DFT results

HLE16 predicts that Cu$_{2}$SrO$_{2}$ (I4$_{1}$/amd) (+2% (100) biaxial strain) has an orientationally averaged effective hole mass (harmonic average) of 1.403 m_0. rev-vdW-DF2 gives Pb$_{4}$SSe$_{2}$Te (C2/m) (+1.5% (001) biaxial strain) (remark: doubtful) an orientationally averaged effective hole mass (harmonic average) of 0.128 m_0. LDA predicts that Ta$_{2}$MgBa$_{3}$S$_{9}$ (P-3m1) (remark: doubtful: the gap is so narrow that the bands may be inverted) has an orientationally averaged effective hole mass (harmonic average) of 0.556 m_0. rVV10 gives C$_{14}$H$_{12}$Cl$_{6}$Si$_{2}$ (P-1) (at 1.5 GPa) (remark: doubtful) an orientationally averaged effective hole mass (harmonic average) of 2.424 m_0. optB88-vdW predicts that COTe (R3m) (+2% uniaxial strain along [11-20]) (remark: doubtful) has an orientationally averaged effective hole mass (harmonic average) of 1.505 m_0. r²SCAN+D4+SOC gives Rb$_{3}$K$_{3}$H$_{4}$Cl$_{2}$ (C2) (remark: doubtful) an orientationally averaged effective hole mass (harmonic average) of 2.674 m_0. mBJ predicts that BiLi$_{5}$O$_{5}$ (C2/m) has an orientationally averaged effective hole mass (harmonic average) of 1.380 m_0. r²SCAN+D3(BJ) gives C$_{12}$H$_{10}$Br$_{2}$CdN$_{2}$O$_{4}$ (P-1) (using the C$_{12}$H$_{10}$Cl$_{2}$CdN$_{2}$O$_{4}$ cell parameters) (remark: doubtful) an orientationally averaged effective hole mass (harmonic average) of 1.150 m_0. PBEsol gives Pt$_{4}$K$_{2}$SeS$_{5}$ (Cm) (using the Rb$_{2}$Pt$_{4}$SeS$_{5}$ cell parameters) (remark: doubtful: two programs disagree under PBEsol) an orientationally averaged effective hole mass (harmonic average) of 1.254 m_0. PBEsol gives Cd$_{3}$Sn$_{2}$Se$_{3}$Te$_{2}$ (R3m) an orientationally averaged effective hole mass (harmonic average) of 0.461 m_0. PBEsol predicts that SnSc$_{2}$ZnO$_{6}$ (R3) has an orientationally averaged effective hole mass (harmonic average) of 1.832 m_0, a Hill shear modulus of 64.23 GPa, a Hill-averaged Young's modulus of 171.1 GPa, an elastic stiffness constant C$_{11}$ of 286.1 GPa and an elastic stiffness constant C$_{12}$ of 152.6 GPa. r²SCAN+D3(BJ) gives C$_{18}$H$_{12}$N$_{4}$ (P-1) (at 0.5 GPa) (remark: doubtful) an orientationally averaged effective hole mass (harmonic average) of 0.691 m_0. HLE16 predicts that lithium niobate-type magnesium metatitanate (-2% (0001) biaxial strain) has an orientationally averaged effective hole mass (harmonic average) of 2.143 m_0. PBEsol predicts that AgInGeS4 (I-4) (remark: doubtful) has an orientationally averaged effective hole mass (harmonic average) of 1.040 m_0. r2SCAN gives indium sesquioxide (Cmc2$_{1}$) (-3% (001) biaxial strain) (remark: doubtful) an orientationally averaged effective hole mass (harmonic average) of 2.250 m_0. r²SCAN+D3(BJ) predicts that CH$_{7}$N$_{7}$O$_{4}$ (Pc) (remark: doubtful) has an orientationally averaged effective hole mass (harmonic average) of 4.676 m_0.